Simulation summary

MgRuO4 [P2/c], bands: r2scan, kelvin: 600 by r²SCAN+DMFT on the frontier bands at 600 K → instantaneous local moment √⟨m_z²⟩ from DMFT for the frontier bands 1.97 μB